Simulation summary

formula	symmetry	case	theory	remark	result
Si(111), with one H on each top Si atom	-	O atom (in H2O4Ru; bonded to Ru, and to 2 Si of the surface; one of 2 alike) of reacted RuO4 (split into Ru (on Si), 2 × OH (with H from the slab, on Si) and 2 × O (on Si)), coverage 0.87 per nm²	PBEsol ΔSCF on r2SCAN+rVV10 geometries	not checked against measurements; other products may be lower; less sure, as electrons probably drifted into a level that the hole pulls down	O 1s CLS vs. Ru-bonded O in gas-phase RuO₄ -3.01 eV
rock-salt MgO	-	substitutional yttrium impurity at the magnesium site (Y_Mg), charge +1, atom: O with 5 Mg at 2.05 to 2.16 Å and 1 Y at 2.19 Å, 2.2 Å from the defect	r2SCAN ΔSCF	such values missed their lab check	O 1s XPS chemical shift relative to the defect-free host 0.61 eV; O 1s BE shift due to initial-state effects, relative to the perfect lattice 0.79 eV; final-state contribution to the O 1s core-level shift relative to the perfect crystal -0.18 eV
HfZrO₄	Pc	complex of interstitial hydrogen and a zirconium vacancy (Hᵢ–V_Zr), polar orthorhombic phase, Hf and Zr in alternate (001) planes, charge -1, atom: O with 1 H at 0.98 Å and 2 Hf at 2.09 to 2.15 Å, 1.0 Å from the defect	r2SCAN ΔSCF	such values missed their lab check	O 1s binding energy shift with respect to the corresponding site in the pristine bulk 1.35 eV; O 1s core-level shift with respect to the site-averaged pristine bulk value 1.13 eV; initial-state contribution to the O 1s core-level shift relative to the same site in the perfect crystal 0.58 eV; core-hole screening component of the oxygen 1s XPS chemical shift vs. the same crystallographic site in the defect-free crystal 0.77 eV
α-Al₂O₃	R3̄c	substitutional iridium impurity at the aluminum site (Ir_Al), charge 0, atom: O with 3 Al at 1.84 to 2.02 Å and 1 Ir at 2.04 Å, 2.0 Å from the defect	PBEsol ΔSCF on r2SCAN geometries	such values missed their lab check	O 1s XPS chemical shift relative to the defect-free host 0.22 eV
model 2 of the SiO₂/Si(001) interface	-	O atom (bonded to 2 Si at 1.64 to 1.66 Å with an angle of 137°; 2.9 Å from the defect's centre; 1.2 Å into the amorphous SiO2 from the interface) at a regular Si-Si bond with added NH (charge 0; 1.4 Å into the Si from the interface) in a stack	PBEsol ΔSCF on HSE06 geometries	atoms' shifts narrowly missed their lab check; one small model of the interface	EB − ⟨EB⟩ for O 1s (average taken inside the amorphous SiO₂ without the defect) -0.35 eV; O 1s binding energy shift due to initial-state effects, relative to the line averaged over the interior of the amorphous SiO₂ before the defect is introduced 0.39 eV; core-hole relaxation contribution to the O 1s chemical shift vs. the defect-free a-SiO₂ interior average -0.74 eV
InGaZnO₄	P2/m	substitutional antimony impurity at the gallium site (Sb_Ga), Ga and Zn ordered in rows, charge +2, atom: O with 1 Ga at 1.95 Å, 1 Sb at 2.05 Å and 2 Zn at 2.10 Å, 2.1 Å from the defect	r2SCAN ΔSCF	such values missed their lab check	O 1s binding energy shift with respect to the corresponding site in the pristine bulk 1.75 eV; O 1s core-level shift with respect to the site-averaged pristine bulk value 1.83 eV; initial-state contribution to the O 1s core-level shift relative to the same site in the perfect crystal 1.91 eV; core-hole screening component of the oxygen 1s XPS chemical shift vs. the same crystallographic site in the defect-free crystal -0.16 eV
α-cristobalite SiO2(101) with 4.9 single silanols per nm²	-	O atom (in C3H11HfO6Ti; bonded to Ti and Hf; accepting an H bond from O) of the adsorbed product of the step Hf-O-H* + Ti(OMe)4 → Hf-O-Ti(OMe)3* + MeOH (earlier: HfCl4 binds at O-H and loses Cl as HCl, then H2O replaces the grafted group's Cl with OH, releasing HCl (three times)), coverage 0.61 per nm²	r2SCAN ΔSCF on r2SCAN+rVV10 geometries	not checked against measurements; the product may have lower forms	core-level O 1s binding-energy shift (relative to O bonded to C and Ti in gaseous Ti(OMe)4) -0.76 eV; initial-state part of the O 1s shift (relative to O bonded to C and Ti in gaseous Ti(OMe)4) 0.51 eV; final-state (screening) part of the O 1s shift (relative to O bonded to C and Ti in gaseous Ti(OMe)4) -1.27 eV
4H-SiC	P6₃mc	complex of interstitial oxygen and interstitial oxygen (Oᵢ–Oᵢ), 4H polytype, charge 0, on the C site with 4 Si at 1.88 to 1.90 Å, atom: O with 1 C at 1.40 Å and 1 Si at 1.74 Å, part of the defect	r2SCAN ΔSCF	such values missed their lab check	O 1s binding energy minus that of oxygen substituting for carbon in charge state +2 -2.63 eV; initial-state term of ΔEB(O 1s) (reference: O on the C site, defect charge +2) -3.41 eV; final-state contribution to the O 1s core-level shift relative to O on the C site in charge state +2 0.78 eV
m-ZrO₂	-	complex of an oxygen vacancy and a substitutional gallium impurity at the zirconium site (V_O–Ga_Zr), charge +1, on the O site with 3 Zr at 2.05 to 2.16 Å, atom: O with 1 Ga at 1.99 Å and 3 Zr at 2.14 to 2.49 Å, 2.0 Å from the defect	HSE06 ΔSCF on r2SCAN geometries	such values missed their lab check	O 1s binding energy shift with respect to the corresponding site in the pristine bulk 0.36 eV; O 1s core-level shift with respect to the site-averaged pristine bulk value 0.61 eV
La-doped HfO2/SiO2 on Si(001)	-	O atom (bonded to 3 Hf at 2.06 to 2.25 Å and 1 La at 2.49 Å; 2.5 Å into the amorphous HfO2 from the SiO2/HfO2 interface nearest the channel's lower face) in a stack	HSE06 ΔSCF	atoms' shifts narrowly missed their lab check; one small model of the interface; includes this model's interface dipole	O 1s BE shift (vs. mean line inside the a-SiO₂ on top of the channel) -2.00 eV
amorphous SiO2 between Ru(0001) electrodes with 1.1 more O per nm²	-	O atom (bonded to 2 Si at 1.61 to 1.62 Å with an angle of 146°; 2.5 Å from the defect's centre; 3.5 Å into the amorphous SiO2 from the electrode's outer plane) at F on O's site (2.4 Å into the amorphous SiO2 from the electrode's outer plane) in a stack	PBEsol ΔSCF on r2SCAN geometries	atoms' shifts narrowly missed their lab check; one small model of the interface	EB(O 1s, with defect) − EB(O 1s, same atom without defect) 0.60 eV; contribution of initial-state effects to the oxygen 1s XPS shift compared with the same atom without the defect 0.46 eV; final-state term of ΔEB(O 1s) relative to the same atom in the defect-free model 0.14 eV
amorphous In-Ga-Zn oxide (In:Ga:Zn = 10:1:1)	-	O atom (neighbours In at 2.11 Å (which has 4 O), In at 2.19 Å (6 O), In at 2.20 Å (5 O); 3.16 Å from the defect) at an O vacancy holding one H (charge -1; as H on metal; the missing O was bonded to 3 In; nearest metals In at 2.1 Å, In at 2.2 Å, In at 2.4 Å, Ga at 2.9 Å and In at 3.5 Å)	HSE06 ΔSCF on r2SCAN geometries	not checked against measurements; a learned potential made the glass; it may ionize in a larger cell; metals trap two of the electrons, and in HSE06 such forms are almost never as stable as charge +1; includes a lasting rearrangement of the glass; without the cell's charged background, about 0.2 eV higher per unit of positive charge	O 1s core-level shift (CLS) from the mean O binding energy in the pristine film -0.51 eV
β-Ga2O3	C2/m	Ge on Ga's site next to a vacancy of O, charge +1, on the O site with 3 Ga at 1.84 to 1.94 Å and the Ga site with 4 O at 1.84 to 1.87 Å, atom: O with 1 Ge at 1.84 Å and 2 Ga at 1.88 to 2.00 Å, 1.8 Å from the defect	PBEsol ΔSCF on r2SCAN geometries	such values missed their lab check	O 1s binding energy shift with respect to the corresponding site in the pristine bulk 0.49 eV; O 1s core-level shift with respect to the site-averaged pristine bulk value 0.60 eV
amorphous In-Ga-Zn oxide (In:Ga:Zn = 2:3:1)	-	O atom (of a hydroxyl; neighbours Ga at 2.00 Å (which has 4 O), In at 2.28 Å (5 O), Zn at 2.37 Å (5 O); H at 0.974 Å; 0.97 Å from the defect) at interstitial H (charge +1; as a hydroxyl; nearest metals Ga at 2.4 Å, Zn at 2.8 Å, In at 2.8 Å, In at 3.4 Å and In at 3.5 Å)	r2SCAN ΔSCF	a learned potential made the glass; without the cell's charged background, about 0.2 eV higher per unit of positive charge	O 1s core-level shift (CLS) from the mean O binding energy in the pristine film 2.09 eV
tetragonal SrTiO₃	I4/mcm	substitutional magnesium impurity at the titanium site (Mg_Ti), charge -2, atom: O with 1 Ti at 1.84 Å, 1 Mg at 2.03 Å and 4 Sr at 2.60 to 2.87 Å, 2.0 Å from the defect	PBEsol ΔSCF on r2SCAN geometries	such values missed their lab check	O 1s binding energy shift with respect to the corresponding site in the pristine bulk -0.16 eV; O 1s core-level shift with respect to the site-averaged pristine bulk value -0.16 eV
amorphous indium-zinc oxide (2:1 In:Zn)	-	O atom (neighbours In at 2.17 Å (which has 6 O), In at 2.20 Å (3 O), In at 2.23 Å (6 O), In at 2.34 Å (6 O); 3.5 Å from the defect) at an O vacancy (charge 0; the missing O was bonded to 3 In; nearest metals In at 1.7 Å, In at 1.8 Å, In at 2.8 Å, In at 3.3 Å and In at 3.7 Å)	r2SCAN ΔSCF	not checked against measurements; a learned potential made the glass	O 1s core-level shift (CLS) from the mean O binding energy in the pristine film -0.33 eV